DFT results

Calculations on the gas-phase dissociative ionization e⁻ + Ru(allyl)(cod) → Ru(cod)⁺ + allyl + 2 e⁻ (cod: 1,5-cyclooctadiene) with r2SCAN-D4//ωB97X-D3(BJ) (remark: not checked against measurements) yield a thermochemical threshold energy at 0 K of 8.83 eV. Calculations on CaHgSn (#186) (r2SCAN structure) with LAK yield a product ρλ of resistivity and mean free path (constant mean free path, along a) of 86.9 ×10⁻¹⁶ Ω m², a product ρλ of resistivity and mean free path (constant mean free path, along c) of 204 ×10⁻¹⁶ Ω m² and a product ρλ of resistivity and mean free path (constant mean free path, from the conductivity's mean over directions) of 107 ×10⁻¹⁶ Ω m². With PBE0-D3(BJ)//ωB97X-D3(BJ), we obtain for the gas-phase reaction CH3CH2SH + cyclo[OSiH2OSiH2OSiH2OSiH2] → CH3CH2SSiH2OSiH2OSiH2OSiH2OH (second reactant: a molecular model of a siloxane ring of four Si; surface modeled: silica) (remark: not checked against measurements) a reaction enthalpy at 298 K of 25.8 kJ/mol. Calculations on the reaction O-H* + HfCp2Cl2 → O-Hf(C5H5)2Cl* + HCl (first ligand exchange) on hydroxylated monoclinic-phase HfO₂ (-111), OH site density 2.3 per nm² terminal plus 2.3 per nm² bridging (1.31 nm² cell) with ωB97M-V//r2SCAN+rVV10 (remark: r2SCAN+rVV10 missed its lab check on barriers; a higher saddle may lie on the way; a lower path may exist; no saddle was found; the reference surface relaxed to a lower form; the surface rearranged as it relaxed) yield an activation barrier (from the start of the path) of 1.76 eV. With r2SCAN+rVV10, we obtain for a freestanding (111)-oriented ZrO₂ thin film 5 cation layers thick, cut from the ferroelectric orthorhombic Pca2_1 phase (polar axis c, with 1 × (NH2⁻ added on the positive face and H⁺ added on the negative face) per 46 Å² cell) (remark: not checked against measurements) a mean bond length in cation layer 1 (counted from the polarization's positive face) of 2.154 Å, a mean bond length in cation layer 2 (counted from the polarization's positive face) of 2.148 Å, a mean bond length in cation layer 3 (counted from the polarization's positive face) of 2.148 Å, a mean bond length in cation layer 4 (counted from the polarization's positive face) of 2.147 Å and a mean bond length in cation layer 5 (counted from the polarization's positive face) of 2.125 Å. Calculations on P(Si)–B(Si) in beta-trisilicon tetranitride (#176) (charge 0, C1 symmetry, local vibrational mode: the 5th highest of 6, in a phonon gap) with r²SCAN (remark: its lab check passed, but had no case like this; may lie within the host's longitudinal optical band) yield a harmonic wavenumber of 766 cm-1 and a harmonic wavenumber (¹⁰B in place of ¹¹B at the defect's B) of 776 cm-1. With r2SCAN+rVV10, we obtain for the reaction Si-N + H2O → Si-OH + H-N of one molecule with one Si-N bond in amorphous Hf₂Si₂O₅N₂ network (at one 1.69 Å bond picked as typical, with the attacked Si bonded to 3 O and 1 N, and the leaving N to 2 Si and 1 Hf at angles of 121° and 139° to the bond, in the product) (remark: a learned potential made the glass; other bonds change too; the attacked bond doesn't fully break) a Bader charge of the attacked Si of 3.22 e, a Bader charge of the leaving N of -1.91 e, a Bader charge of the molecule's O of -1.42 e and a Bader charge of the transferred H of 0.45 e. With PBEsol, we obtain for Ti substituting for Al at the Σ3 (112)[1-10] symmetric tilt grain boundary in CsCl-type RuAl (one solute atom per 0.87 nm²) (remark: not checked against measurements) a Rice-Wang change in the work of separation per solute atom (negative if embrittling) (solute at its most stable site on either fracture surface) of 0.10 eV. Calculations on the hydroxylated MgO(111) surface with 13.1 bridging OH groups per nm² with HSE06 ΔSCF on r2SCAN+rVV10 geometries (remark: its calibration, in a metal, may not carry over) yield a core-level Mg 2p3/2 binding energy (interior line, about 3 Å deep, from the vacuum level, calibrated to one measured line) of 51.55 eV. With ωB97M-V//ωB97X-D3(BJ), we obtain for gaseous GaMeF2 (name: difluoro(methyl)gallium) (remark: not checked against measurements) an adiabatic ionization energy of 11.09 eV, an adiabatic electron affinity of 0.82 eV and an anion vertical detachment energy of 1.95 eV. With vdW-DF2, we obtain for WCl₆ on an otherwise clean Cu(111) surface (coverage 1.14 per nm², intact) a shortest bond from adsorbate Cl to surface Cu of 2.48 Å. Calculations on dissociative electron ionisation of an isolated SiCl₃(NiPr₂) molecule giving neutral SiCl₂(NiPr₂), Cl⁺ and 2 outgoing electrons with ωB97M-V//ωB97X-D3(BJ) (remark: not checked against measurements) yield a thermochemical threshold energy at 0 K of 17.84 eV.